glassy In2O3, O atom (bonded to 5 In; to 3 In without the defect; 3.09 Å from the defect) at interstitial H (charge -1; as a hydroxyl; nearest metals In at 2.4 Å, In at 2.5 Å, In at 2.7 Å, In at 2.9 Å and In at 2.9 Å) by r2SCAN (remark: not checked against measurements; a learned potential made the glass; it may ionize in a larger cell; metals trap two of the electrons, and in HSE06 such forms are almost never as stable as charge +1; includes a lasting rearrangement of the glass; without the cell's charged background, about 0.2 eV higher per unit of positive charge; with the core hole its sign may differ) → O 1s binding energy shift without final-state effects, relative to the O average in the defect-free film -0.14 eV, initial-state oxygen 1s core-electron binding energy minus that of the same atom without the defect -0.23 eV
splitting of surface-bound SiH3CH3 into surface-bound SiH2CH3 and H on the Ni/Si-terminated (111) face of NiSi already carrying 8.6 CO adsorbates per square nanometer, cell cross-section 1.16 nm^2 by rev-vdW-DF2 (remark: this method missed its lab check on clean surfaces' barriers; the surface itself rearranges; the layer rearranges into a higher form than its reference, and a lower one may exist) → reverse Ea relative to isolated adsorbed products 1.24 eV
AlN, Ru dopant on an Al site, charge -1, spin 1, about C3v symmetry, nucleus: Ru with 4 N at 2.11 to 2.13 Å, part of the defect and with the most spin by HSE06 (remark: not checked against measurements; the ground state is unsure) → ¹⁰¹Ru quadrupole coupling constant CQ 188 MHz, asymmetry parameter η 0.00
sinoite (Si2N2O), complex of N on the O site and a C dopant on a N site, charge +1, spin 1/2, about C1 symmetry, nucleus: Si with 3 N at 1.65 to 1.71 Å and 1 C at 1.83 Å, 1.71 Å from the atom with the most spin by DD-PBE0 on HSE06 geometries → spin-up minus spin-down electron count in the atom's Voronoi cell 0.036 electrons
(0001)-oriented β-Si3N4 functionalized with OH (6.0 nm⁻²) and NH (6.0 nm⁻²), ordered monolayer of the aminosilane C15H36N2Si (O-H* + R-SiMe2(NMe2) → O-SiMe2R* + HNMe2, R = 11-aminoundecyl), 2 × 10¹⁴ molecules/cm², 1 per cell by BEEF-vdW on rev-vdW-DF2 geometries (remark: not checked against measurements; the uncoated surface has a lower, rebuilt form) → energy of reaction per attached molecule starting from the unfunctionalised substrate and the gas (negative if downhill) -1.59 eV
HfZrO4 in Pc, complex of a Sc dopant on a Hf site and a N dopant on an O site, polar orthorhombic phase, Hf and Zr in alternate (001) planes, charge +1, spin 1/2, on the O site with 2 Hf and 1 Zr at a mean 2.11 Å, about C1 symmetry, nucleus: Zr with 7 O at 2.04 to 2.44 Å, 3.25 Å from the atom with the most spin by PBEsol on HSE06 geometries (remark: the isotropic part lacks core polarization) → anisotropic component (A∥ − A_iso)/2 of the ⁹¹Zr hyperfine tensor -2.59 MHz
the reaction HCOOH* → COOH* + H* on Mo(321) precovered with 3.6 N(CH3)2 per nm², 1.11 nm² cell by r²SCAN+rVV10//rev-vdW-DF2 (remark: the same calculation in rev-vdW-DF2 missed its lab check on clean surfaces' barriers) → activation barrier relative to the adsorbed reactant 0.15 eV, reverse Ea relative to isolated adsorbed products 1.12 eV, change in transition-state energy from the clean surface, with both energies relative to the gas 0.12 eV
aqueous oxidation of an edge SiF2-Si linkage in an H-terminated 10-atom Si cluster that represents the (100) surface, by H2O2 in the presence of NH3, multi-step oxidation pathway, 3 extra explicit waters, 1 mol L⁻¹ pre-associated etchant by r²SCAN-D4/SMD//B3LYP-D4 (remark: this method missed its lab check) → Gibbs free energy barrier at 25 °C (largest rise from the reactants or any preceding minimum) 32.2 kJ mol⁻¹, log10(k_Eyring/s⁻¹) per bond at 25 °C with 1 mol/L pre-associated etchant 7.2
the aqueous cleavage of the Si-Ge bond of SiH2(GeH3)-GeH3 (a cluster model of SiGe) by HF2⁻, no further explicit waters, etchant at 1 mol/L, associative path by LC-ωPBE-D3(BJ)/SMD//B3LYP-D4 (remark: this method missed its lab check; with so few waters the barrier may be far off; ωB97M-V's barriers for Ge and SiGe are far above those from measured etch rates) → Gibbs free energy barrier at 25 °C (largest rise from the reactants or any preceding minimum) 86.7 kJ mol⁻¹, per-bond log10 TST rate (rate in s⁻¹) for 1 M etchant at T = 25 °C -2.4
amorphous Ga-Zn oxide (Ga:Zn = 1:5), O atom (bonded to 5 Zn; 2.00 Å from the defect) at an O vacancy (charge +2; the missing O was bonded to 4 Zn; nearest metals Zn at 1.9 Å, Zn at 2.0 Å, Zn at 2.3 Å, Zn at 2.4 Å and Ga at 2.9 Å) by HSE06 on r²SCAN geometries (remark: such values missed their lab check; a learned potential made the glass; the sign means little, as η is near 1) → ¹⁷O quadrupole coupling constant (C_Q) 1.67 MHz
Ga-doped wurtzite Zn0.67Mg0.33O with Ga on 8.33% of cation sites and charge-compensating vacancies on 4.17% of cation sites, stress-free, single Zn26Mg16Ga4O48 special quasirandom structure, collective polarization reversal through the hexagonal-BN-like intermediate by LDA (remark: not checked against measurements) → energy barrier for polarization reversal 27.7 meV per formula unit, energy of the switched state relative to the initial state, with the dopant sites unchanged 15.3 meV per formula unit
Si, complex of a Cr interstitial defect and a substitutional Sn atom, q = +1, S = 5/2, approximately C_2v symmetry by r²SCAN on HSE06 geometries → total chromium spin population 3.77 electrons, total silicon spin population 1.18 electrons, total tin spin population 0.05 electrons